DFT results

formula, space group, case, method, result
RuTiCuO6, "P42nm, No. 102", (100) surface, DFT-r2SCAN, surface energy σ 0.92 J/m²
ordered Ge0.1Si0.9, "R3m, No. 160", -, HSE06+D3, calculated bandgap 1.02 eV